How well do first-principles methods describe axinite-(Fe) (Ca2FeAl2HSi4BO16)?

Density: measured: 3.3 g/cm³ (axinite) | calculated: r2SCAN+U 3.32 g/cm³